First-principles data

Calculations on Cl on O's site in Sc11Nb3O24 (space group P1) (site 1a at 0.4 0.37 0.58, in the growth that favours it most) with r2SCAN with HSE06 band edges (remark: further charges may be stable) yield a formation energy with Fermi level in mid gap of 0.57 eV.
Calculations on manganese incorporated on the zirconium sublattice in reidite (ZrSiO4) (space group I4_1/a) (at the defect's most favorable μ limit) with r2SCAN with HSE06 band edges yield a formation energy with Fermi level in mid gap of 1.46 eV.
Calculations on gadolinium incorporated on the bismuth sublattice in monoclinic BiSb3O9 (space group P2_1/m) (at the chemical potentials of the host's decomposition phases) with r2SCAN with HSE06 band edges yield a formation energy with Fermi level in mid gap of 0.09 eV.
Calculations on Al on Sn's site in Lu2Sn2O7 (space group Fd-3m) (in the growth that favours it most) with r2SCAN with HSE06 band edges yield a formation energy with Fermi level in mid gap of 0.59 eV.
With r2SCAN with HSE06 band edges, we obtain for a titanium self-interstitial in monoclinic Ti2Sr5N6 (space group C2/c) (at the defect's most favorable μ limit) (remark: further charges may be stable) a formation energy with Fermi level in mid gap of 1.94 eV.
Calculations on gadolinium incorporated on the magnesium sublattice in hexagonal Mg3BN3 (2b lattice site, (x, y, z) = (0, 0, 0.25), growth limit where this defect forms most easily) with r2SCAN with HSE06 band edges yield a formation energy with Fermi level in mid gap of 0.35 eV.
Calculations on Si on V's site in Mg2VN3 (space group Cmc21) (in the growth that favours it most) with r2SCAN with HSE06 band edges (remark: further charges may be stable) yield a formation energy with Fermi level in mid gap of 1.14 eV.
Calculations on a scandium-on-aluminum antisite in AlScO3 perovskite (space group Pnma) (at the defect's most favorable μ limit) with r2SCAN with HSE06 band edges yield a formation energy with Fermi level in mid gap of 1.14 eV.
Calculations on Mn on In's site in InAl3N4 (space group Cm) (in equilibrium with the phases into which the crystal would decompose) with r2SCAN with HSE06 band edges yield a formation energy with Fermi level in mid gap of 0.47 eV.
With r2SCAN with HSE06 band edges, we obtain for niobium incorporated on the titanium sublattice in layered perovskite Ti2La2O7 (space group P2_1) (2a site (0.42, 0.55, 0.17), most favorable growth conditions for the defect) (remark: further charges may be stable) a formation energy with Fermi level in mid gap of -1.54 eV.
Calculations on a zinc self-interstitial in trigonal Zn4MgO5 (space group P3m1) (at the defect's most favorable μ limit) with r2SCAN with HSE06 band edges (remark: further charges may be stable) yield a formation energy with Fermi level in mid gap of 0.98 eV.
With r2SCAN with HSE06 band edges, we obtain for K on Ba's site in BaZnP2O7 (space group P-1) (in the growth that favours it most) (remark: further charges may be stable) a formation energy with Fermi level in mid gap of -0.45 eV.
With r2SCAN with HSE06 band edges, we obtain for Cr on W's site in YWN3 (space group C2/c) (in the growth that favours it most) a formation energy with Fermi level in mid gap of 1.99 eV.
Calculations on Sb on Ge's site in LiGeBO4 (space group I-4) (in the growth that favours it most) with r2SCAN with HSE06 band edges (remark: further charges may be stable) yield a formation energy with Fermi level in mid gap of 1.68 eV.
With r2SCAN with HSE06 band edges, we obtain for Li on Cd's site in CdZn4O5 (space group I-4m2) (in the growth that favours it most) a formation energy with Fermi level in mid gap of 0.89 eV.
With r2SCAN with HSE06 band edges, we obtain for barium incorporated on the potassium sublattice in alpha-KHF2 (space group I4/mcm) (at the defect's most favorable μ limit) (remark: further charges may be stable) a formation energy with Fermi level in mid gap of 0.41 eV.